Crystal & Method & Remark & Result \\
\hline
ScAlN2(100) (Pmc2_1) [wurtzite (11-20)] deposited on InSb(110) (F-43m) & r2SCAN+rVV10 & - & ideal work of separation 0.81 J/m²; shortest interfacial contact distance 2.11 Å; dipole potential step across the interface -2.28 eV \\
Pd2B(110) (Pnnm) deposited on InGaP2(100) (P-4m2) [zincblende (110)] & r2SCAN+rVV10 with HSE06 band edges & this method failed a lab check: a barrier's change between two metals on one substrate & electron injection barrier 0.94 eV; hole injection barrier 0.84 eV \\
YIn3/H-terminated diamond(111) & r2SCAN with HSE06 band edges & this method failed its lab check & electron injection barrier 4.70 eV; hole injection barrier 0.59 eV \\
monolayer GaS on Sb(01-12) & r2SCAN+rVV10 & - & energy per unit area to separate the interface into unrelaxed slabs 0.288 J/m²; out-of-plane spacing between the 2D layer and the electrode 3.374 Å; contact work function 4.279 eV; vacuum-level shift ΔE_vac upon sheet adsorption 0.018 eV \\
Ti(0001)/YF3(001) interface & r2SCAN+rVV10 & - & vertical distance across the interface 1.70 Å \\
In(101)/Ti-terminated Ti5Si3(0001) interface & r2SCAN+rVV10 & - & ideal work of separation 2.49 J/m²; work of adhesion (limited to the metal's work of cohesion) 1.03 J/m²; equilibrium contact angle 0 deg; vertical distance across the interface 1.53 Å \\
Ir3Ba/a-SiO2 interface & r2SCAN & a learned potential made the glass & WF_eff 3.144 eV; vacuum WF of the gate electrode with the dielectric removed 2.120 eV; work per unit area to separate the interface without relaxation 1.227 J/m² \\
LiNbO2(0001) (P6_3/mmc) deposited on La4Ti3O12(0001) (R-3) & r2SCAN+rVV10 & - & ideal work of separation 2.32 J/m²; shortest interfacial contact distance 1.91 Å; dipole potential step across the interface -1.16 eV \\